First-principles data

crystal; theory; remark; interlayer binding energy per unit area [meV Å⁻²]; interlayer distance [Å]; interfacial dipole step ΔV [eV]
2D heterostructure PtS2/HfNI; r2SCAN+rVV10; -; 15.1; 3.57; 0.141
GeI2 on ZrS2; r2SCAN+rVV10; -; 11.8; 3.52; -0.122
2D heterostructure MoTeS/ZrNCl; r2SCAN+rVV10; -; 14.6; 3.34; 0.101
2D heterostructure CaI2/GeSe; r2SCAN+rVV10; -; 12.0; 3.58; -0.136
2D heterostructure MoSe2/CdPSe3; r2SCAN+rVV10; -; 14.8; 3.55; 0.0333
Mo0.25W0.75Te2 on PtSeTe; r2SCAN+rVV10; -; 15.7; 3.89; -0.0797
GeI2 on HfSSe; r2SCAN+rVV10; -; 11.8; 3.60; -0.0915
2D heterostructure LaOI/HfS3; r2SCAN+rVV10; -; 12.8; 3.62; -0.0241
2D heterostructure Mo0.5W0.5S2/PtSeTe; r2SCAN+rVV10; -; 16.0; 3.62; 0.104
2D heterostructure CdCl2/HfSSe; r2SCAN+rVV10; -; 10.9; 3.44; -0.0603
2D heterostructure WSSe/GeSe; r2SCAN+rVV10; -; 19.6; 3.40; -0.0662
2D heterostructure SnSe2/BiTeCl; r2SCAN+rVV10; -; 10.2; 3.41; 0.0111
2D heterostructure HfNBr/InSe; r2SCAN+rVV10; -; 12.4; 3.50; -0.107
2D heterostructure GeSe/InSe; r2SCAN+rVV10; -; 16.0; 3.34; 0.0174
2D heterostructure WS2/PtTeS; r2SCAN+rVV10; -; 16.3; 3.36; -0.118
2D heterostructure WSTe/ZrS2; r2SCAN+rVV10; unreliable, as it has next to no gap; 16.9; 3.58; -0.683